Simulation summary

When the B_i-O_i defect pair in Cu (Fm3̄m, #225) (periodic simulation cell of 108 sites) is calculated with DFT (r2SCAN) (remark: not checked against measurements; the lone B has another site of nearly the same energy; only an order of magnitude, with no vibrational entropy), the common logarithm of the equilibrium pair formation constant at 100 °C (pairs over the product of unbound solutes, each normalised per host atom, at infinite dilution) is 3.8 and the common logarithm of the equilibrium pair formation constant at 400 °C (pairs over the product of unbound solutes, each normalised per host atom, at infinite dilution) is 2.6.